cubic BaSiF6 (Fm-3m, cubic); r2SCAN (remark: has imaginary modes; without LO-TO splitting); highest zone-center phonon 706 cm⁻¹
MgAs2O4 (P42/mbc); HSE06; electronic permittivity 3.47; refractive index 1.86; birefringence 0.177; reflectance below the gap 0.091; electronic polarisability 10.6 Å³ per formula unit